First-principles data

| Formula | Space group | Case | Theory | Remark | Result |
|---|---|---|---|---|---|
| beta-gallium oxide | C2/m | O-Al pair (O$_{\mathrm{i}}$–Al$_{\mathrm{Ga}}$), -2 charge state, on the gallium site with 6 oxygen neighbors between 1.94 and 2.08 Å | r2SCAN | such values missed their lab check | initial-state O 1s binding-energy shift from the perfect crystal (one atom 0.6 Å from the defect's centre) -1.63 eV; initial-state O 1s binding-energy shift from the perfect crystal (one atom 2.0 Å from the defect's centre) -2.01 eV; initial-state O 1s binding-energy shift from the perfect crystal (one atom 2.5 Å from the defect's centre, the 3rd highest in value of 3 sorts there) -1.20 eV; initial-state O 1s binding-energy shift from the perfect crystal (one atom 2.5 Å from the defect's centre, the 2nd highest in value of 3 sorts there) -0.76 eV; initial-state O 1s binding-energy shift from the perfect crystal (one atom 2.5 Å from the defect's centre, the highest in value of 3 sorts there) -0.65 eV; initial-state O 1s binding-energy shift from the perfect crystal (one atom 3.0 Å from the defect's centre) -0.76 eV |
| α-Al2O3 | R-3c | C on Al's site next to C on O's site, charge -3 | r2SCAN | such values missed their lab check | initial-state O 1s binding-energy shift from the perfect crystal (one atom 2.3 Å from the defect's centre) -2.41 eV; initial-state O 1s binding-energy shift from the perfect crystal (one atom 2.4 Å from the defect's centre) -2.33 eV; initial-state O 1s binding-energy shift from the perfect crystal (mean over 2 atoms 2.6 Å from the defect's centre) -2.31 eV; initial-state O 1s binding-energy shift from the perfect crystal (mean over 2 atoms 2.9 Å from the defect's centre) -1.17 eV; initial-state O 1s binding-energy shift from the perfect crystal (one atom 3.2 Å from the defect's centre) -2.23 eV; initial-state O 1s binding-energy shift from the perfect crystal (one atom 3.4 Å from the defect's centre) -1.02 eV |